Simulation summary

At the PBEsol level, orthorhombic Pd3PtCu2Al2 (Fmm2, orthorhombic) shows a calculated band-gap energy of 0.00 eV.

According to HSE06, monoclinic Be2Si2As3P (Pm, monoclinic) has a calculated band-gap energy of 1.15 eV.

According to HSE06, the (110) facet of tetragonal Cs3H2F (I4/mmm, tetragonal) (t_film = 9.2 Å) has a calculated band-gap energy of 3.07 eV.

According to HISS, the (101) facet of tetragonal Mo4Rh5Zn (P4/mmm, tetragonal) (t_film = 10.8 Å) has a calculated band-gap energy of 0.00 eV.

At the HISS level, the (100) facet of tetragonal Ni6SiS2 (I4mm, tetragonal) (t_film = 5.2 Å) shows a calculated band-gap energy of 0.00 eV.

According to HSEsol, monoclinic Ni3PtPd3Al (C2/c, monoclinic) has a calculated band-gap energy of 0.00 eV.

At the HSE06 level, a (010)-oriented film of MgCdS2 (thickness ≈ 13 Å, Sn substituted for the outermost Mg) shows a calculated band-gap energy of 1.15 eV.

According to HSE06, the (11-20) facet of hexagonal Ta4GaGeC2 (P-6m2, hexagonal) (t_film = 7.9 Å) has a calculated band-gap energy of 0.00 eV.

According to r²SCAN+D3(BJ), orthorhombic La3ScH4I8 (Imm2, orthorhombic) has a calculated band-gap energy of 2.72 eV.

According to B3LYP, monoclinic In8Se5S3 (Cm, monoclinic) has a calculated band-gap energy of 1.65 eV.

At the optPBE-vdW level, the (110) surface of SrCa3Zn2 (P4mm) (7.9 Å film) shows a calculated band-gap energy of 0.00 eV.

Experiment gives BeS (F-43m) a band gap of 5.5 eV. According to r²SCAN+D3(BJ), BeS (P-3m1) has a calculated band-gap energy of 4.02 eV.

At the PBEsol+DMFT level, the (110) facet of tetragonal MoIr2Al (P4/mmm, tetragonal) (t_film = 4.0 Å) shows a calculated band-gap energy of 0.00 eV.

According to r2SCAN, tetragonal LiSbO2 (P4/nmm, tetragonal) has a calculated band-gap energy of 1.39 eV.

At the HSE06@PBE level, monoclinic WMoSSe3 (Pm, monoclinic) shows a calculated band-gap energy of 1.30 eV.

According to r²SCAN+SOC, the (10-10) facet of hexagonal Mg3Y3CuZn2 (P-62m, hexagonal) (t_film = 19.2 Å) has a calculated band-gap energy of 0.00 eV.

According to HSE06, the (010) facet of monoclinic InAuNiSn (C2/m, monoclinic) (t_film = 4.1 Å) has a calculated band-gap energy of 0.00 eV.

According to PBEsol, orthorhombic Sc4MoAl3 (Fmmm, orthorhombic) has a calculated band-gap energy of 0.00 eV.

At the HSE06 level, the (100) facet of tetragonal HfNi2B2 (I4/mmm, tetragonal) (t_film = 8.5 Å) shows a calculated band-gap energy of 0.00 eV.

According to revPBE0, orthorhombic BaSrSi (Pnma, orthorhombic) has a calculated band-gap energy of 1.04 eV.

At the HSE06 level, a (110)-oriented film of Sc3RuAg2 (thickness: approx. 9 Å, indexing: ordered cell) shows a calculated band-gap energy of 0.00 eV.

According to N12, the (10-11) facet of rhombohedral IrRh4 (R-3m, rhombohedral) (t_film = 9.3 Å) has a calculated band-gap energy of 0.00 eV.

At the vdW-DF2 level, the (001) facet of monoclinic Sr4RhPt (C2/c, monoclinic) (t_film = 11.1 Å) shows a calculated band-gap energy of 0.00 eV.

According to r2SCAN, the (100) surface of BaInSb (Pnma) (8.2 Å film) has a calculated band-gap energy of 0.00 eV.